Computed values

* H interstitial near the Ge(001) interface with GeO2, depth of 5.0 Å in amorphous GeO2 from interface 1, 1 O neighbor(s) in charge state +1, 1 O neighbor(s) in charge state -1: HISS (remark: one site in one model; includes a wider rearrangement of the stack; the H stays a proton, with its electrons on the stack's own atoms; not converged with the cell's size; its depth differs with its charge; the same calculation in HSE06 missed its lab check) effective correlation energy U (charge 0) 0.12 eV